Computed values

1. monoclinic La₄TiNb₃VO₁₅ in C2/m, monoclinic: DFT-r2SCAN magnetic moment 0.00 μB/atom
2. hexagonal YRu₃B₂ in P6/mmm, hexagonal, (112̄1) facet: r2SCAN+rVV10 surface energy 2.57 J/m2
3. hexagonal PtS₂ in P6₃mc, hexagonal: r2SCAN+rVV10 bulk modulus 51 GPa
4. monoclinic Sb₄O₅Cl₂ in P2₁/c, monoclinic, (100) facet: r2SCAN+rVV10 surface energy 0.27 J/m2